Simulation summary

Task: estimate the HSE12s result for Cr2 Sb2 Sr1 (P-3m1).
Answer: atomic volume 28.6 Å^3/atom

Task: estimate the PET-OMAD-S (machine-learned potential) result for Hg1 Pb1 S1 Te1 (Pmm2).
Answer: atomic volume 34.6 Å^3/atom

Task: estimate the optB86b-vdW result for CaCuRuGe2 (I-4m2).
Answer: atomic volume 17.7 Å^3/atom

Task: estimate the LDA result for stannite Cu2CdSnS4 (I-42m).
Answer: atomic volume 20.2 Å^3/atom

Task: estimate the MACE-MPA-0 (machine-learned potential) result for As1 B4 Sb3 (R3m).
Answer: atomic volume 17.5 Å^3/atom

Q: What does r2SCAN+SOC give for As1 Br6 Mg1 Rb1 (P312)?
A: The atomic volume is 35.3 Å^3/atom.

Task: estimate the PBEsol result for MgSc2Pd3 (P4/mmm) (+3.6% uniaxial strain along [110]).
Answer: atomic volume 17.1 Å^3/atom

Q: What does PET-MAD-S 1.6 (machine-learned potential) give for ordered Ga0.25Al0.75N (P-43m) (-0.75% (001) biaxial strain)?
A: The atomic volume is 10.6 Å^3/atom.

Task: estimate the SevenNet-l3i5 (machine-learned potential) result for Au2 K1 P1 Se4 (I222) (at 6 gigapascals) (remark: doubtful: it relaxed to a cell whose proportions differ from the given one's by over 8%).
Answer: atomic volume 23.2 Å^3/atom

Task: estimate the r2SCAN result for Li1 Na1 S2 Zn1 (P3m1).
Answer: atomic volume 18.2 Å^3/atom

Q: What does rVV10 give for ordered WS0.75Se1.25 (P3m1) (+2.4% (0001) biaxial strain)?
A: The atomic volume is 21.0 Å^3/atom.

Q: What does LDA give for Al1 B1 N2 (Cm)?
A: The atomic volume is 8.8 Å^3/atom.